DFT results

a-Si3N4 with 4.3 NH2/nm² and 4.3 NH/nm², reaction [C6H5O]* + Hf(NMe2)4 → NMe2* + [C6H5O]Hf(NMe2)3 (Hf(NMe2)4 = tetrakis(dimethylamido)hafnium) at a full inhibitor layer of phenol (bound by phenol → C6H5O* + H*; 1.7 per nm²), less one molecule per cell,, in-plane cell area 1.16 nm² / ωB97M-V//r2SCAN+rVV10 (remark: not checked against measurements; from a constrained structure, not a true saddle; its edge-sharing tetrahedra may be unusually reactive; one patch of a glass that a learned potential made; the slab has a lower form) / transition-state energy referenced to the reactants at infinite separation: -0.04 eV / E_a from the adsorbed state: 1.18 eV
GaN(0001), with OH on three in four of the top Ga atoms and H2O on the rest, reaction O-H* + Hf(NMe2)4 → O-Hf(NMe2)3* + HNMe2 (with further changes of bonds; Hf(NMe2)4 = tetrakis(dimethylamido)hafnium), 1.05 nm² cell, gas at 10 Pa / transition-state theory on r2SCAN+rVV10 (remark: this method missed its lab check on sticking probabilities; a lower path may exist; a lower, reacted state exists; other bonds change too; the polar slab has an unscreened field; the slab has a lower form) / log10(k_−1/s⁻¹) for the reverse step at 250 °C: 0.0
amorphous SiO2 with 4.1 OH per 100 Å² of surface, reaction O-[C6H15Si]* + Ru(EtCp)2 → O-Ru(EtCp)* + [C6H15Si]EtCp (Ru(EtCp)2 = bis(ethylcyclopentadienyl)ruthenium) at a full inhibitor layer of (tert-butyl)(dimethylamino)dimethylsilane (bound by SiMe2(tBu)(NMe2) + H* → SiC6H15* + C2H7N; 2.1 per nm²), A = 1.45 nm², P = 10 Pa / transition-state theory on r2SCAN+rVV10 (remark: not checked against measurements; from a constrained structure, not a true saddle; one patch of a glass that a learned potential made; the final products' energy is unknown; the slab has a lower form; with estimated vibrations) / base-10 logarithm of the per-site net rate in s⁻¹ at 150 °C, assuming no competing reactions: -68.1 / base-10 logarithm of the per-site net rate in s⁻¹ at 250 °C, assuming no competing reactions: -55.7 / base-10 logarithm of the per-site net rate in s⁻¹ at 350 °C, assuming no competing reactions: -47.3
clean (100) surface of TiN, reaction [C6H6N]* + RuCpEt(CO)2 → Et* + [C6H6N]Ru(C5H5)(CO)2 (RuCpEt(CO)2 = dicarbonyl(cyclopentadienyl)(ethyl)ruthenium) at a full inhibitor layer of aniline (bound by aniline → C6H6N* + ½ H2; 4.5 per nm²), in-plane cell area 1.78 nm² / rev-vdW-DF2//r2SCAN+rVV10 (remark: not checked against measurements; from a constrained structure, not a true saddle) / transition-state energy referenced to the reactants at infinite separation: 6.05 eV / E_a from the adsorbed state: 6.46 eV